First-principles data

| Compound | Symmetry | System | Functional | Remark | Result |
|---|---|---|---|---|---|
| HfCu2 | P6/mmm | +0.75% biaxial strain in the (0001) plane | PET-OMat-S (machine-learned potential) | - | lowest optical-branch frequency at the BZ center (negative for an imaginary mode) 109.5 cm^-1 |
| SnF2Cl2 | P2/c | at 4.5 GPa | r²SCAN+rVV10 | - | cell volume per atom 17.6 Å^3/atom |
| tetragonal SiTe₄Zn₂ | I-42m | - | PBEsol | - | ε_s 11.9 |
| monoclinic NSTa | C2/m | - | BLYP | doubtful: it includes the strain energy of another functional's geometry | E_form -0.89 eV per atom |
| rhombohedral ordered Ga₀.₅Al₀.₅N | R-3m | strained +3% in shear between [0001] and [1-100] | PBEsol | - | energy difference ΔE with respect to the unstrained lattice 3.659 meV/atom; σ_shear 4.413 GPa |
| orthorhombic Cd₂Te₃Zn | Imm2 | - | r2SCAN | without LO-TO splitting | highest-frequency Γ mode without LO–TO splitting 171 cm^-1 |
| Rb2ScInI4Br2 | P-1 | - | r2SCAN | - | cell parameter a 7.777 Å; length of lattice vector b 8.205 Å; lattice parameter c 8.507 Å; mass density 3.932 g cm⁻³; mean NN distance 2.982 Å |
| SrScInO4 | Cmc21 | - | AK13 | - | direction-averaged optical dielectric constant 4.048; long-wavelength index of refraction (isotropic average) 2.012 |
| tetragonal As₂HfPdSr | I-4m2 | lattice fixed to that of SrHfNiAs₂ | HSE06 | without LO-TO splitting | highest-frequency Γ mode without LO–TO splitting 224 cm^-1 |
| antiperovskite AlCTi₃ | - | - | r2SCAN | - | electronic DOS in a window of about ±0.2 eV centered on the Fermi energy 0.570 states/eV per atom |
| tetragonal AgC₂Rb | P4/mmm | - | HSE06 | - | E_form 0.34 eV per atom |
| orthorhombic RhTaZr₂ | Cmmm | - | HSEsol | - | calculated energy gap 0.00 eV |
| W2TaAl | P42/mmc | - | HSE06 | doubtful: it includes the strain energy of another functional's geometry | E_form -0.13 eV per atom |
| r-boron nitride | - | +2% [11-20] uniaxial strain | LDA | - | energy difference ΔE with respect to the unstrained lattice 8.992 meV/atom; σ (uniaxial, tension positive) 16.64 GPa |
| rhombohedral Ba₂FN | R-3m | under an applied pressure of 8 GPa | evGW0@r²SCAN | - | calculated minimum direct band gap 1.635 eV |
| tetragonal CsMg₄Sb₃ | P4/mmm | under an applied pressure of 2 GPa | BLYP | - | calculated energy gap 1.06 eV |
| tetragonal AgCuSe₄SiZn | I-4 | - | r2SCAN | - | electron effective mass 0.12 m₀ |
| tetragonal FeGa₂Ni₅ | I4/mmm | - | LDA | doubtful: it includes the strain energy of another functional's geometry | energy relative to the composition-weighted average of Fe₃Ga and Ni₃Ga in their Pm-3m forms 33.07 meV/atom |
| orthorhombic H₄IK₅ | Immm | - | LDA | doubtful | electron effective mass 0.68 m₀ |
| cubic BeS₄Zn₃ | P-43m | - | r²SCAN+D3(BJ)-ATM | - | hole eff. mass (directional harmonic avg.) 0.480 m₀ |
| CuTiP2 | P4/nmm | - | PBEsol | - | E_form -0.71 eV per atom |
| monoclinic WZr₂ | C2/m | lattice fixed to that of Ti₂W | LDA | - | electronic DOS in a window of about ±0.2 eV centered on the Fermi energy 1.114 states/eV per atom |
| cubic Hf₂MnRu | Fm-3m | - | PET-OMat-S (machine-learned potential) | - | Hill shear modulus 67.48 GPa; E_VRH 178.6 GPa; stiffness matrix element C11 294.7 GPa; stiffness matrix element C12 104.8 GPa; stiffness matrix element C44 53.55 GPa; Hill-averaged Poisson ratio 0.323 |
| tetragonal ordered K₀.₅Na₁.₅PtH₂ | P-4m2 | - | r2SCAN | - | ε_s 8.2 |